Calculated properties

rev-vdW-DF2 gives La$_2$Rh in P$\bar{3}$m1 a D(E) averaged from about 0.2 eV below to about 0.2 eV above E$_F$ of 1.151 states/eV per atom and a Fermi-surface average of v$_F$ of 3.399 10⁵ m/s.
LDA predicts that Hf$_3$VC$_4$ in Pmmm has a D(E) averaged from about 0.2 eV below to about 0.2 eV above E$_F$ of 0.325 states/eV per atom.
vdW-DF3-opt2 gives TiNb$_2$Ta$_2$N$_5$ in P3m1 (on the lattice of TiNb2Mo2N5) a D(E) averaged from about 0.2 eV below to about 0.2 eV above E$_F$ of 0.280 states/eV per atom.
rVV10 predicts that Ti$_3$S$_3$Se$_2$Te in R3 has a D(E) averaged from about 0.2 eV below to about 0.2 eV above E$_F$ of 0.353 states/eV per atom.
HISS+SOC gives Rb$_2$SrIn in P4/mmm (on the lattice of Ba2SrIn) (remark: doubtful) a D(E) averaged from about 0.2 eV below to about 0.2 eV above E$_F$ of 1.196 states/eV per atom and a Fermi-surface average of v$_F$ of 2.128 10⁵ m/s.
LDA gives Hf$_3$TaO in Pm$\bar{3}$m (+4.5% uniaxial strain along [110]) a D(E) averaged from about 0.2 eV below to about 0.2 eV above E$_F$ of 0.654 states/eV per atom, a strain energy per atom of 20.82 meV per atom and a tension-positive uniaxial stress of 8.386 GPa.
HSE06 predicts that PtNi$_5$ in P$\bar{6}$m2 (+1.5% biaxial strain in the (0001) plane, other dimensions held) has a D(E) averaged from about 0.2 eV below to about 0.2 eV above E$_F$ of 0.244 states/eV per atom, a spin polarisation of the electronic states near the Fermi level of 8.40 % and a maximum atom-resolved spin moment of 1.333 μB.
PBEsol predicts that RhPd$_5$ in P4/mmm has a D(E) averaged from about 0.2 eV below to about 0.2 eV above E$_F$ of 2.020 states/eV per atom.